Computed values

PBE+D3(BJ) run on HfSSe (P3m1), under 1 GPa pressure finished: computed band gap = 0.47 eV
HSE06@PBE run on PbMgS2 (P3m1) finished: computed smallest direct gap = 2.255 eV
DFT (PBEsol) run on SrPbTi2O6 (P4/mmm) finished: computed band gap = 1.79 eV; vs measured: Pb0.5Sr0.5TiO3 (alloy): optical gap = 3.55 eV (film)
DFT-LDA run on HfMoS4 (Pm) finished: density of states within about 0.2 eV of the Fermi level = 0.548 states/eV per atom
DFT (PBE) run on Ta2MoZn (Fm-3m) finished: lowest optical phonon at the zone centre (negative if imaginary) = 113.1 cm⁻¹
RPBE run on CsNaCl2 (R-3m) finished: volume = 35.4 Å³/atom
HSE06@PBE run on In2TeSe, 2D slab, biaxial strain ε∥ = -1% finished: computed smallest direct gap = 1.696 eV
DFT (PBEsol) run on LaYB6C6 (R3m), +2% biaxial strain in the (0001) plane, other dimensions held finished: mean distance to the nearest neighbour = 1.684 Å, shortest distance from C to its first shell of neighbours = 1.530 Å, longest distance from C to its first shell of neighbours = 1.624 Å
optB88-vdW run on ScV2N2Br (P-6m2) finished: volume = 13.2 Å³/atom
PBE+SOC run on TiAuPdSn (F-43m), under 15 GPa pressure finished: density of states within about 0.2 eV of the Fermi level = 0.575 states/eV per atom
DFT (PBE) run on Sn3C2Ge (P3m1), under 8 GPa pressure finished: density of states within about 0.4 eV of the Fermi level = 0.183 states/eV per atom
DFT (PBE) run on Hf2NbTa2C5 (Imm2) finished: volume = 11.7 Å³/atom